crystal	symmetry	case	functional	result
Na2ClBr	R-3m, no. 166	-	DFT (PBEsol)	atomic volume 23.9 Å3/atom
Pb3SnS4	P4mm, no. 99	-	DFT-LDA	atomic volume 24.2 Å3/atom
inverse spinel MgGa2O4	Imma	-	PBE0@PBE	computed Eg^dir 5.163 eV
BaCaTi2O6	P4mm	+3% biaxial strain in the (001) plane	DFT (PBE)	computed E_gap 1.72 eV
perovskite YGaO3	-	-	r2SCAN+rVV10	formation energy from the elements -3.12 eV atom⁻¹
Co2Ni3CuAl6	Cm, no. 8	[001] axis strained uniaxially by -4.5%	EAM (force field)	energy relative to the unstrained structure 7.464 meV atom⁻¹; uniaxial stress (tension positive) -4.039 GPa
MnTeO3F	P21/c, no. 14	-	PBE+U	magnetic moment 0.67 μ_B/atom
LiF2H	R-3m	-1% biaxial strain in the (0001) plane	DFT (PBE)	energy relative to the unstrained structure 0.937 meV atom⁻¹; average in-plane stress (σxx + σyy)/2 (tensile > 0) -0.857 GPa